Computed values

We ran AMSET without the carriers' screening of phonons (r²SCAN's bands fitted to HSE06's, with spin-orbit coupling) on BiS$_{2}$ (C2/m, no. 12) and found that its AMSET-calculated hole mobility μ$_{h}$ at 600 K is 18 cm²/(V s), its AMSET power factor S²σ at optimal hole doping at 600 K is 17.3 μW/(cm K²), its AMSET thermopower at 600 K for 10¹⁹ cm⁻³ hole doping is 422 μV/K, its maximum p-type thermoelectric figure of merit at 600 K (assumed κ$_{L}$) is 0.70, its hole drift mobility along the second-best axis at T = 600 K from AMSET is 25 cm²/(V s) and its polar optical phonon scattering rate of holes in the pure crystal at 600 K is 190.3 per ps.